Compound; Symmetry; Method; Remark; Result
BaAgI3; C2/m; r2SCAN; -; "mean high-frequency relative permittivity 4.040; directionally averaged long-wavelength refractive index 2.010"
rhombohedral Cd3 Mg1 Te5 Zn1; R3m; PBEsol; doubtful; "mean high-frequency relative permittivity 8.235; lattice thermal conductivity at 300 K, averaged over x, y and z 4.022 W/m·K; lattice contribution to the thermal conductivity normal to the c axis at 300 K 4.346 W/m·K; lattice contribution to the c-axis thermal conductivity at 300 K 3.375 W/m·K; Tr(κL)/3 at 300 K with zero isotopic mass variance 4.096 W/m·K; directionally averaged long-wavelength refractive index 2.870"